Computed values

Within PBE0-D3(BJ)/SMD//B3LYP-D4, the aqueous cleavage of the Ge-H bond of GeF3-H by F⁻ (3 further explicit waters, etchant at 1 mol/L, associative path) (remark: this method missed its lab check; the change with temperature is unreliable; ωB97M-V's barriers for Ge and SiGe are far above those from measured etch rates) is found to have a per-bond log10 TST rate (rate in s⁻¹) for 1 M etchant at T = 80 °C of -0.9. Within LC-ωPBE-D3(BJ)/SMD//B3LYP-D4, the aqueous cleavage of the Si-N bond of Si(NHSiH3)(NH2)2-NH2 (a cluster model of silicon nitride) by two HF (3 further explicit waters, etchant at 1 mol/L, its parts already together, associative path) (remark: this method missed its lab check; the change with temperature is unreliable; ωB97M-V's Si-N barriers are far below those from measured etch rates) is found to have a per-bond log10 TST rate (rate in s⁻¹) for 1 M preassociated etchant at T = 80 °C of 6.1. the attack of the HO2⁻ anion on the Si-N bond of the silicon nitride model cluster Si(NHSiH3)2(NH2)-NHSiH3 in aqueous solution, cleaving it with the O-O bond of the anion preserved (3 additional explicit water molecules, 1 M etchant, associative mechanism) was studied in LC-ωPBE-D3(BJ)/SMD//B3LYP-D4 (remark: this method missed its lab check; the change with temperature is unreliable; ωB97M-V's Si-N barriers are far below those from measured etch rates), where its per-bond log10 TST rate (rate in s⁻¹) for 1 M etchant at T = 80 °C equals 2.5. Within r2SCAN-D4/SMD//B3LYP-D4, the aqueous cleavage of the Si-Si bond of Si(OH)3-Si(SiH3)2GeH3 (a cluster model of SiGe) by HF (3 further explicit waters, etchant at 1 mol/L, associative path) (remark: this method missed its lab check; the change with temperature is unreliable) is found to have a per-bond log10 TST rate (rate in s⁻¹) for 1 M etchant at T = 80 °C of 4.6. Within r2SCAN-D4/SMD//B3LYP-D4, the aqueous cleavage of the Si-H bond of Si-H at a corner of a ten-atom cage cut from silicon and capped with H, as on a (111) face (a cluster model of silicon) by OH⁻ with N(CH3)4⁺ (3 further explicit waters, etchant at 1 mol/L, its parts already together, associative path) (remark: this method missed its lab check; the change with temperature is unreliable) is found to have a per-bond log10 TST rate (rate in s⁻¹) for 1 M preassociated etchant at T = 80 °C of 0.9. Within ωB97M-V/SMD//B3LYP-D4, Si cluster model Si(SiH3)(OH)2-H undergoing Si-H oxidation by peroxyacetic acid in water (1 M etchant, +3 explicit H2O, multi-step oxidation) (remark: this method missed its lab check) is found to have a per-bond log10 TST rate (rate in s⁻¹) for 1 M etchant at T = 25 °C of -4.7 and a common logarithm of the per-bond second-order rate constant k2 in L mol⁻¹ s⁻¹ (Eyring theory, 25 °C, infinite dilution) of -4.7. Within LC-ωPBE-D3(BJ)/SMD//B3LYP-D4, the aqueous cleavage of the Si-Si bond of Si(OH)3-Si(OH)3 (a cluster model of silicon) by OH⁻ (3 further explicit waters, etchant at 1 mol/L, associative path) (remark: this method missed its lab check; the change with temperature is unreliable; B3LYP-D4 and ωB97M-V disagree, so the saddle may be misplaced) is found to have a per-bond log10 TST rate (rate in s⁻¹) for 1 M etchant at T = 80 °C of 3.1. the aqueous cleavage of the Si-O bond of Si(OH)2-O in the ring Si(OH)2O(SiH2O)4 (a cluster model of SiO2) by OH⁻ with N(CH3)4⁺ (associative reaction path, 1 M etchant as a preformed complex, 3 added explicit waters) was studied in r2SCAN-D4/SMD//B3LYP-D4 (remark: this method missed its lab check; the change with temperature is unreliable), where its per-bond log10 TST rate (rate in s⁻¹) for 1 M preassociated etchant at T = 80 °C equals 3.2. Within PBE0-D3(BJ)/SMD//B3LYP-D4, the aqueous cleavage of the Ti-N bond of TiF3-NHTi(OH)3 (a cluster model of the oxidised surface of a nitride of Ti) by F⁻ (3 further explicit waters, etchant at 1 mol/L, a path on which the metal first binds the new group) (remark: this method missed its lab check; the change with temperature is unreliable; the metal has fewer neighbors than in many solids, so may react far more easily than its film; the metal may hold too few waters; ωB97M-V's barriers on metals are below measured ones; forms with a further bridge, which can be much lower, were left out) is found to have a per-bond log10 TST rate (rate in s⁻¹) for 1 M etchant at T = 80 °C of 9.4. Within PBE0-D3(BJ)/SMD//B3LYP-D4, the B-O bond-breaking reaction of water with the borosilicate glass model B(OH)2-OSi(OH)3 in aqueous solution (associative pathway in pure water, 2 extra explicit H2O) (remark: this method missed its lab check; the change with temperature is unreliable) is found to have a base-10 logarithm of the per-bond Eyring rate (s⁻¹) in neat water at 80 °C of 1.6 and a base-10 logarithm of the per-bond Eyring rate (s⁻¹) in neat water at 160 °C of 1.8. Within ωB97M-V/C-PCM//B3LYP-D4, the aqueous cleavage of the Si-N bond of SiH3-NHSiH3 (a cluster model of hydrogen-rich nitride or polysilazane) by F⁻ (3 additional explicit water molecules, 1 M etchant, associative mechanism) (remark: this method missed its lab check; rough, as its top isn't a saddle; ωB97M-V's Si-N barriers are far below those from measured etch rates) is found to have a per-bond log10 TST rate (rate in s⁻¹) for 1 M etchant at T = 25 °C of -1.3. Within ωB97M-V/C-PCM//B3LYP-D4, the aqueous oxidation of the Si-H bond of Si(SiH3)(CH3)(OH)-H (a cluster model of silicon with carbon) by peracetic acid (3 further explicit waters, etchant at 1 mol/L, multistep oxidation) (remark: this method missed its lab check; the change with temperature is unreliable) is found to have a per-bond log10 TST rate (rate in s⁻¹) for 1 M etchant at T = 80 °C of -5.7.